{"formula": "(001)-oriented orthorhombic Mg6SiSn2 surface", "sg": "Immm", "case": "21.0 Å film", "xc": "HSE", "electron affinity [eV]": 3.68}
{"formula": "(110)-oriented cubic double perovskite Ba2CaMoO6 surface", "case": "5.9 Å film", "xc": "GGA-PBEsol", "electron affinity [eV]": 2.24}
{"formula": "monoclinic HfO2", "sg": "P21/c", "case": "(010) surface, 10.4 Å film", "lab value": "HfO2 (phase not stated): electron affinity = 2.5 eV", "xc": "r²SCAN", "electron affinity [eV]": 1.49}
{"formula": "SrS", "case": "(110) film, about 8 Å thick", "xc": "GGA-PBEsol", "electron affinity [eV]": 1.94}